Simulation summary

the reaction CHNH* → HCN* + H* on N-terminated ε-TaN(10-11) by harmonic transition-state theory on r2SCAN+rVV10//rev-vdW-DF2 (remark: the same calculation in rev-vdW-DF2 missed its lab check on barriers) → log10 of the forward rate coefficient in s⁻¹ at 200 °C 1.6, log10 of the forward rate coefficient in s⁻¹ at 300 °C 3.6, log10 of the forward rate coefficient in s⁻¹ at 400 °C 5.0, 300 °C reverse rate constant per site at unit coverages, log10(k/s⁻¹) -1.7
*CH3C → *CH3 + *C on β-Mo2N(001) (Mo/N-terminated) by harmonic transition-state theory on optB88-vdW//rev-vdW-DF2 (remark: the same calculation in rev-vdW-DF2 missed its lab check on barriers) → log10 of the forward rate coefficient in s⁻¹ at 200 °C 6.0, log10 of the forward rate coefficient in s⁻¹ at 300 °C 7.4, log10 of the forward rate coefficient in s⁻¹ at 400 °C 8.4, 300 °C reverse rate constant per site at unit coverages, log10(k/s⁻¹) 4.8
*SiHOCH3 → *SiOCH3 + *H on NbSi2(10-12) (Si-terminated) by harmonic transition-state theory on RPBE//rev-vdW-DF2 (remark: the surface itself rearranges) → log10 of the forward rate coefficient in s⁻¹ at 200 °C 13.0, log10 of the forward rate coefficient in s⁻¹ at 300 °C 13.1, log10 of the forward rate coefficient in s⁻¹ at 400 °C 13.1
the reaction CH3NCHO* → CH3NCO* + H* on Cu(111) by harmonic transition-state theory on optB88-vdW//rev-vdW-DF2 (remark: the same calculation in rev-vdW-DF2 missed its lab check on barriers) → log10 of the forward rate coefficient in s⁻¹ at 200 °C -0.2, log10 of the forward rate coefficient in s⁻¹ at 300 °C 2.1, log10 of the forward rate coefficient in s⁻¹ at 400 °C 3.8, 300 °C reverse rate constant per site at unit coverages, log10(k/s⁻¹) 8.9
cyclo[C(CH2CH3)CH2CH2CH2CH]* + * → cyclo[C(CH2CH3)CH2CH2CHCH]* + H* on NiSi(111) (Ni/Si-terminated) by harmonic transition-state theory on r2SCAN+rVV10//rev-vdW-DF2 (remark: the same calculation in rev-vdW-DF2 missed its lab check on barriers) → log10 of the forward rate coefficient in s⁻¹ at 200 °C 1.3, log10 of the forward rate coefficient in s⁻¹ at 300 °C 3.5, log10 of the forward rate coefficient in s⁻¹ at 400 °C 5.0, 300 °C reverse rate constant per site at unit coverages, log10(k/s⁻¹) -4.3, log10 of the reactive sticking coefficient at 300 °C -0.2
conversion of adsorbed CH3C(CH3)N and adsorbed oxygen into adsorbed CH3C(CH2)N and adsorbed OH on Ni(111) by harmonic transition-state theory on optB88-vdW//rev-vdW-DF2 (remark: the same calculation in rev-vdW-DF2 missed its lab check on barriers) → log10 of the forward rate constant in s⁻¹ at 200 °C, per site at unit coverages 3.2, log10 of the forward rate constant in s⁻¹ at 300 °C, per site at unit coverages 4.9, log10 of the forward rate constant in s⁻¹ at 400 °C, per site at unit coverages 6.0, 300 °C reverse rate constant per site at unit coverages, log10(k/s⁻¹) 8.4
reaction Sc(C2H4)Cp2* → ScCp2* + C2H4* on Al/Sc-terminated Al3Sc(111) by harmonic transition-state theory on r2SCAN+rVV10//rev-vdW-DF2 (remark: the same calculation in rev-vdW-DF2 missed its lab check on barriers; an earlier saddle may be higher; no saddle was found on the path) → log10 of the forward rate coefficient in s⁻¹ at 200 °C 11.3, log10 of the forward rate coefficient in s⁻¹ at 300 °C 11.7, log10 of the forward rate coefficient in s⁻¹ at 400 °C 11.9, 300 °C reverse rate constant per site at unit coverages, log10(k/s⁻¹) 8.1
WO2F(a) → WO2(a) + F(a) on the Si-terminated (112) face of the tetragonal polymorph of WSi2 by harmonic transition-state theory on RPBE//rev-vdW-DF2 → log10 of the forward rate coefficient in s⁻¹ at 200 °C 5.3, log10 of the forward rate coefficient in s⁻¹ at 300 °C 6.5, log10 of the forward rate coefficient in s⁻¹ at 400 °C 7.4
elementary step HCOOH* → CHOH* + O* on EtCp-covered Ru(0001) (1.3 EtCp nm⁻²), supercell area of 1.59 nm² by harmonic transition-state theory on r2SCAN+rVV10//rev-vdW-DF2 (remark: the same calculation in rev-vdW-DF2 missed its lab check on clean surfaces' barriers) → log10 of the forward rate coefficient in s⁻¹ at 200 °C 6.3, log10 of the forward rate coefficient in s⁻¹ at 300 °C 7.3, log10 of the forward rate coefficient in s⁻¹ at 400 °C 8.0
the reaction Mo(CH3C(CH2)(CH3)N)((CH3)3CN)* → Mo((CH3)3CN)* + CH3C(CH2)(CH3)N* on Si-terminated tetragonal MoSi2(112) by harmonic transition-state theory on optB88-vdW//rev-vdW-DF2 (remark: the same calculation in rev-vdW-DF2 missed its lab check on barriers; a much lower path may exist; no saddle, and the path may rise further) → log10 of the forward rate coefficient in s⁻¹ at 200 °C 0.8, log10 of the forward rate coefficient in s⁻¹ at 300 °C 2.8, log10 of the forward rate coefficient in s⁻¹ at 400 °C 4.3
reaction Mo((CH3)3CN)* → Mo(CH3C(CH2)(CH3)N)* + H* on Si-terminated Mo5Si3(110) by harmonic transition-state theory on r2SCAN+rVV10//rev-vdW-DF2 (remark: the same calculation in rev-vdW-DF2 missed its lab check on barriers) → log10 of the forward rate coefficient in s⁻¹ at 200 °C -9.0, log10 of the forward rate coefficient in s⁻¹ at 300 °C -5.2, log10 of the forward rate coefficient in s⁻¹ at 400 °C -2.6, 300 °C reverse rate constant per site at unit coverages, log10(k/s⁻¹) -5.6
bond scission of adsorbed CH3CH(CH3)OH that gives CH3CH(CH3)O* and H* on rhodium (111) by harmonic transition-state theory on r2SCAN+rVV10//rev-vdW-DF2 (remark: the same calculation in rev-vdW-DF2 missed its lab check on barriers; the slab's lower magnetic state isn't used) → log10 of the forward rate coefficient in s⁻¹ at 200 °C 6.2, log10 of the forward rate coefficient in s⁻¹ at 300 °C 7.4, log10 of the forward rate coefficient in s⁻¹ at 400 °C 8.2, 300 °C reverse rate constant per site at unit coverages, log10(k/s⁻¹) 3.3, log10 of the reactive sticking coefficient at 300 °C -0.6
reaction Al(C2H5)(dmap)* → Al(C2H5)* + dmap* on Al-terminated θ-CuAl2(001), dmap: 1-dimethylamino-2-propoxide by harmonic transition-state theory on optB88-vdW//rev-vdW-DF2 (remark: the same calculation in rev-vdW-DF2 missed its lab check on barriers; DFT didn't follow the whole path) → log10 of the forward rate coefficient in s⁻¹ at 200 °C 2.4, log10 of the forward rate coefficient in s⁻¹ at 300 °C 4.2, log10 of the forward rate coefficient in s⁻¹ at 400 °C 5.5, 300 °C reverse rate constant per site at unit coverages, log10(k/s⁻¹) 6.1
*SiI3 → *SiI2 + *I on TaSi2(10-12) (Si-terminated) by harmonic transition-state theory on rev-vdW-DF2 (remark: this method missed its lab check on barriers) → log10 of the forward rate coefficient in s⁻¹ at 200 °C 11.8, log10 of the forward rate coefficient in s⁻¹ at 300 °C 11.9, log10 of the forward rate coefficient in s⁻¹ at 400 °C 12.0
bond scission of adsorbed BH3 that gives BH2* and H* on molybdenum (321) by harmonic transition-state theory on rev-vdW-DF2 (remark: this method missed its lab check on barriers) → log10 of the forward rate coefficient in s⁻¹ at 200 °C 13.0, log10 of the forward rate coefficient in s⁻¹ at 300 °C 13.1, log10 of the forward rate coefficient in s⁻¹ at 400 °C 13.1, 300 °C reverse rate constant per site at unit coverages, log10(k/s⁻¹) 7.2, log10 of the reactive sticking coefficient at 300 °C 0.0
surface reaction Si2Cl6* → SiCl2SiCl3* + Cl* on the Si-terminated IrSi(011) surface (axes b < a < c) by harmonic transition-state theory on optB88-vdW//rev-vdW-DF2 (remark: the same calculation in rev-vdW-DF2 missed its lab check on barriers) → log10 of the forward rate coefficient in s⁻¹ at 200 °C 4.8, log10 of the forward rate coefficient in s⁻¹ at 300 °C 6.1, log10 of the forward rate coefficient in s⁻¹ at 400 °C 7.0, 300 °C reverse rate constant per site at unit coverages, log10(k/s⁻¹) -7.9, log10 of the reactive sticking coefficient at 300 °C -4.9
N–O bond cleavage in adsorbed NO, leaving N* and O*, on IrAl(110) with mixed Al/Ir termination by harmonic transition-state theory on optB88-vdW//rev-vdW-DF2 (remark: the same calculation in rev-vdW-DF2 missed its lab check on barriers) → log10 of the forward rate coefficient in s⁻¹ at 200 °C 9.1, log10 of the forward rate coefficient in s⁻¹ at 300 °C 9.6, log10 of the forward rate coefficient in s⁻¹ at 400 °C 9.9, 300 °C reverse rate constant per site at unit coverages, log10(k/s⁻¹) -6.8
bond scission step SiHCl3* → SiCl3* + H* on the Co/Si-terminated (100) facet of CoSi at an initial coverage of 7.7 O* per nm², supercell area of 1.17 nm² by harmonic transition-state theory on optB88-vdW//rev-vdW-DF2 (remark: the same calculation in rev-vdW-DF2 missed its lab check on clean surfaces' barriers; the surface itself rearranges; the layer rearranges into a lower form than its reference; an adsorbed state may be short-lived; it may split as it lands; the layer has a lower arrangement that the search missed; counts from the reactant's rearranged layer; the barrier may be too low, as DFT didn't follow the whole path) → log10 of the forward rate coefficient in s⁻¹ at 200 °C 9.3, log10 of the forward rate coefficient in s⁻¹ at 300 °C 9.8, log10 of the forward rate coefficient in s⁻¹ at 400 °C 10.2
the reaction Al(CH3)3Cl* + WCl4* → Al(CH3)2Cl* + W(CH3)Cl4* on W(110) by harmonic transition-state theory on optB88-vdW//rev-vdW-DF2 (remark: the same calculation in rev-vdW-DF2 missed its lab check on barriers; a bond is so stretched that an adsorbate may be little more than its pieces; the barrier may be far too high, as the path may not begin at the reactant's lowest pose; the path may not begin at the reactant's pose; only an estimate, as no saddle converged) → log10 of the forward rate constant in s⁻¹ at 200 °C, per site at unit coverages -2.0, log10 of the forward rate constant in s⁻¹ at 300 °C, per site at unit coverages 0.8, log10 of the forward rate constant in s⁻¹ at 400 °C, per site at unit coverages 2.8
reaction Ni(acac)2* → Ni(CH3C(O)CC(CH3)O)(acac)* + H* on Al/Ni-terminated NiAl(110) precovered with 2.4 CH3 per nm², 1.64 nm² cell, acac: acetylacetonate by harmonic transition-state theory on optB88-vdW//rev-vdW-DF2 (remark: the same calculation in rev-vdW-DF2 missed its lab check on clean surfaces' barriers; may be too fast, as any rise to the separated fragments isn't counted) → log10 of the forward rate coefficient in s⁻¹ at 200 °C -9.4, log10 of the forward rate coefficient in s⁻¹ at 300 °C -5.8, log10 of the forward rate coefficient in s⁻¹ at 400 °C -3.2
dissociation of adsorbed SiHOC(CH3)(CHC(CH3)(O)) into adsorbed SiOC(CH3)(CHC(CH3)(O)) and an adsorbed H atom on the (211) surface of Ir by harmonic transition-state theory on RPBE//rev-vdW-DF2 → log10 of the forward rate coefficient in s⁻¹ at 200 °C 4.5, log10 of the forward rate coefficient in s⁻¹ at 300 °C 6.1, log10 of the forward rate coefficient in s⁻¹ at 400 °C 7.2, 300 °C reverse rate constant per site at unit coverages, log10(k/s⁻¹) -2.2
the reaction PO* → O* + P* on Al/Co-terminated CoAl(110) by harmonic transition-state theory on RPBE//rev-vdW-DF2 → log10 of the forward rate coefficient in s⁻¹ at 200 °C 7.5, log10 of the forward rate coefficient in s⁻¹ at 300 °C 8.3, log10 of the forward rate coefficient in s⁻¹ at 400 °C 8.9, 300 °C reverse rate constant per site at unit coverages, log10(k/s⁻¹) 6.7
the reaction Ti(NH2)Br4* → TiBr4* + NH2* on N/Ti-terminated TiN(100) by harmonic transition-state theory on optB88-vdW//rev-vdW-DF2 (remark: the same calculation in rev-vdW-DF2 missed its lab check on barriers) → log10 of the forward rate coefficient in s⁻¹ at 200 °C 1.1, log10 of the forward rate coefficient in s⁻¹ at 300 °C 3.1, log10 of the forward rate coefficient in s⁻¹ at 400 °C 4.5, 300 °C reverse rate constant per site at unit coverages, log10(k/s⁻¹) 1.8
reaction CH3CH* → CH3* + CH* on Si-terminated PtSi(011) (axes b < a < c) by harmonic transition-state theory on optB88-vdW//rev-vdW-DF2 (remark: the same calculation in rev-vdW-DF2 missed its lab check on barriers) → log10 of the forward rate coefficient in s⁻¹ at 200 °C -11.0, log10 of the forward rate coefficient in s⁻¹ at 300 °C -6.8, log10 of the forward rate coefficient in s⁻¹ at 400 °C -3.8